optPBE-vdW run on cubic GaMgPd2 in Fm-3m, In-on-Mg substitution (InMg), 1 in 8 finished: N(E) within ~0.4 eV of E_F = 0.392 states/eV per atom
DFT-r2SCAN run on tetragonal CoFe4Zr5(110) slab in P4/mmm, 8.9 Å film finished: calculated electronic band gap = 0.0 eV
DFT-PBEsol run on Co2Ni2Pt, (001) slab, about 8 Å thick ({110} on the underlying tetragonal axes), with Pd for the outermost Co finished: electron work function = 4.5 eV
DFT (LDA) run on orthorhombic NbO8TiW2(010) slab in Cmm2, 6.9 Å film finished: electron work function = 5.2 eV
DFT-r2SCAN run on orthorhombic VW(001) slab in Imma, 4.3 Å film finished: N(E) within ~0.2 eV of E_F = 1.342 states/eV per atom
DFT-PBEsol run on LaY4Al2 in R-3m, (10-11) surface, 4.5 Å film finished: electron work function = 3.2 eV
DFT-PBEsol run on Ti2Fe2Rh2GaAl in P-4m2, neutral Ti vacancy (site 2 of 2), 32-atom cell (remark: doubtful: the moment doesn't fit the electron count, so bands are partly filled on this k-mesh) finished: total magnetization of the cell = 2.889 Bohr magnetons, largest local magnetic moment (spin contribution) = 1.000 Bohr magnetons
DFT-r2SCAN run on orthorhombic Ba2CaO6Pd3 in Fmmm finished: calculated widest DOS gap near the Fermi level E_F = 1.708 eV, calculated occupied-unoccupied gap = 1.708 eV
DFT (LDA) run on tetragonal BaBiCu(110) slab in I41md, 8.3 Å film finished: electron affinity χ = 3.0 eV
DFT (LDA) run on tetragonal Bi3C2Sc6(101) slab in I4/mmm, 4.3 Å film (remark: doubtful: it includes the strain energy of another functional's geometry) finished: surface energy = 1.1 J m-2
DFT-r2SCAN run on tetragonal Au2Pd9Pt in P4/mmm finished: N(E) within ~0.4 eV of E_F = 1.439 states/eV per atom
WC run on Ga8RhSe7 in P-3m1, far pair finished: calculated widest DOS gap near the Fermi level E_F = 0.663 eV, calculated occupied-unoccupied gap = 0.000 eV
vdW-DF3-opt2 run on monoclinic Ge3Se8Sn in C2 finished: calculated widest DOS gap near the Fermi level E_F = 1.434 eV, calculated occupied-unoccupied gap = 1.434 eV
DFT-HSE06 run on tetragonal As5Ca8Se in I-4, neutral C in an interstitial position (C(i)), 28-atom cell, from the pure elements (remark: doubtful: it includes the strain energy of another functional's geometry) finished: ΔE_f = 2.3 eV
DFT-r2SCAN run on orthorhombic Ge2SiSn in C222, neutral missing Sn atom (VSn) (site 2 of 2), 24-atom cell finished: average outward movement of the atoms coordinating the defect site = 0.045 angstrom, maximum atomic displacement in the host lattice = 0.136 angstrom
DFT-PBEsol run on tetragonal CuMnZr2(110) slab in P4/mmm, 4.5 Å film finished: electron work function = 3.8 eV